crystal, space group, case, method, result, experiment
CuHgZnBeAlTe₅(150) slab, No. 5, -, r2SCAN+rVV10, surface energy 0.47 J m⁻², -
pyrochlore Y2Ti2O7, Fd-3m, interstitial Cl, "the study of a defect (r2SCAN, against HSE06's band edges)", "defect formation energy at mid-gap under the most favorable growth conditions 4.18 eV; Cl_i formation energy (EF at midgap, elemental Cl reference) 2.98 eV", -
Sc₇Hg₄B₁₂, No. 187, -, r2SCAN, theoretical band gap Eg 0.00 eV, -
V₂Tc, No. 164, -, r2SCAN, compression modulus 246 GPa, -
BiHf23O48, F222, -, HSE06, theoretical band gap Eg 1.87 eV, -
Ba2MgPt2Cu, P-4m2, -, PBEsol, shear modulus G 18 GPa; Young's modulus 49 GPa, -
spinel nickel germanate, -, start: r²SCAN, G₀W₀@r2SCAN, QP gap Eg from r2SCAN-based G0W0 3.67 eV; smallest same-spin direct gap from G0W0 on top of r²SCAN 3.67 eV; energy separation between spin-up and spin-down conduction band edges from one-shot GW on r2SCAN 0.00 eV; energy separation between the spin-up and spin-down valence band maxima in single-shot GW starting from r2SCAN 0.00 eV, -
barium titanate, No. 2, -, HSEsol, theoretical band gap Eg 5.83 eV, "BaTiO3 (tetragonal, P4mm): band gap = 3.2 eV (approximate)"
CuSc15O16(SeO3)8, P1, -, HSE06, theoretical Eg (with SOC) 2.71 eV, -
Nb₃IrAl₂(101̄0) slab, No. 191, -, r2SCAN, WF 4.37 eV, -
Sr₇Al₂Se₉, No. 149, -, r2SCAN+rVV10, magnetization M 0.00 Bohr magnetons per atom, -
CuMo₂O₇, No. 2, -, r2SCAN+U, compression modulus 59 GPa, -
RbPd₂Te₂, No. 139, -, r2SCAN+rVV10, atomic volume 26.5 Å^3/atom, -
K₂Pd₆Si(331) slab, No. 225, -, r2SCAN, WF 2.51 eV, -
LaZnSbO, No. 129, -, HSE06, theoretical smallest direct gap 0.57 eV, -
MnFeCo₂, No. 123, -, r2SCAN, D_calc 8.28 g/cc; ΔE vs. competing phases 15 meV/atom; cohesive energy per atom 4.53 eV atom⁻¹; D(EF) 0.31 per eV per atom, -
LaPd₅Cu₂(114) slab, No. 139, -, RPBE, DFT-RPBE adsorption energy E_ads of O 0.55 eV; RPBE adsorption energy of CO -1.59 eV; RPBE adsorption energy difference ΔE_O − ΔE_CO 2.13 eV, -
YCo4B4, P42/n, -, r2SCAN, shear modulus G 124 GPa; Young's modulus 314 GPa, -
ordered Cs₂NiTe₂.₅S₀.₅, No. 1, -, r2SCAN+rVV10, D_calc 5.06 g/cc; ΔE vs. competing phases 62 meV/atom; cohesive energy per atom 3.18 eV atom⁻¹, -
ordered Na₀.₇₅Li₀.₂₅F, No. 221, -, HSE06, theoretical band gap Eg 8.99 eV, -
SnV₂O₇(100) slab, No. 205, -, r2SCAN, ionization potential (IP) 8.74 eV, -
Co₂Pd₂Pt, No. 139, -, r2SCAN, formation energy per atom -0.07 eV atom⁻¹, -
HoPt(110) slab, No. 63, -, r2SCAN, WF 2.56 eV, -
manganese aluminum(011) slab, No. 51, -, r2SCAN, WF 4.48 eV, -